Computed values

## Ga$_2$TeS$_2$ (#109)
r2SCAN+rVV10 results
shear modulus: 23.8 GPa
elastic modulus: 57.4 GPa
ν: 0.21
mass density: 4.34 g/cm³
bulk modulus (K): 32.7 GPa
elastic anisotropy (universal index): 0.11

## Li$_2$SmGdF$_8$ (#82)
DFT-r2SCAN results
separation of the valence-band edges of the two spin channels: 0.35 eV